DFT results

Within HSE06, substitutional Se on the S site in orthorhombic LaAsS in #62 (1 in 8) is found to have a calculated occupied-unoccupied gap of 0.000 eV. Within GGA-PBEsol, the (100) orthorhombic lutetium cobalt hydride LuCoH<sub>3</sub> surface in #63 (5.3 Å film) is found to have a specific surface energy of 1.86 J/m2. Within GGA-PBEsol, orthorhombic Cd<sub>2</sub>Zn<sub>3</sub>S<sub>4</sub>Se in #44 (remark: without LO-TO splitting) is found to have a top zone-centre optical mode of 312 cm-1. Within r²SCAN, Bi substituting for Mo in MoWS2Te2 in P-6m2 (1 in 4) is found to have a calculated occupied-unoccupied gap of 0.000 eV. Within r²SCAN+rVV10, a two-dimensional (2D) nanosheet of monoclinic SnGeS<sub>2</sub>Se<sub>2</sub> in #11 (1 layer) is found to have a nearest-neighbor distance averaged over all atoms of 2.509 Å, a geometric thickness (center to center of the outermost atoms) of 2.990 Å, an a-axis lattice constant of 3.622 Å and a length of lattice vector b of 6.284 Å. Within r²SCAN, rhombohedral V-Pd-Au compound VPd<sub>2</sub>Au in #160 is found to have an average volume per atom of 15.2 Å^3/atom. tetragonal hafnium germanide Hf<sub>2</sub>Ge in #140 was studied in GGA-PBEsol, where its electronic density of states near the Fermi level (within about 0.4 eV) equals 0.445 states/eV per atom. Within r²SCAN+rVV10, a sheet of Ni2PTe2 in P63/mmc (1 layer) (remark: doubtful) is found to have a work function of 4.46 eV. The (110) surface of Ga2V2O7 in C2/m (14.6 Å film) was studied in r²SCAN+rVV10, where its net spin moment equals 0.18 Bohr magnetons per atom. Within GGA-PBEsol, substitutional Ga on the B site in B27-titanium monoboride (6.25% Ga) is found to have an electronic density of states near the Fermi level (within about 0.4 eV) of 0.540 states/eV per atom. monoclinic Pt-Au-Ag compound Pt<sub>2</sub>AuAg<sub>8</sub> in #12 was studied in EAM (force field), where its G<sub>H</sub> equals 37.17 GPa, its aggregate Young's modulus Y (VRH) equals 101.2 GPa, its ν (Hill average) equals 0.361, its polycrystalline longitudinal sound velocity equals 3.564 km s⁻¹, its transverse elastic wave velocity in the polycrystal equals 1.663 km s⁻¹ and its θ<sub>D</sub> from elastic constants equals 219.9 K. orthorhombic Zr<sub>3</sub>SeS in #63 was studied in PET-MAD-S 1.6 (machine-learned potential), where its transverse elastic wave velocity in the polycrystal equals 2.672 km s⁻¹ and its θ<sub>D</sub> from elastic constants equals 319.6 K.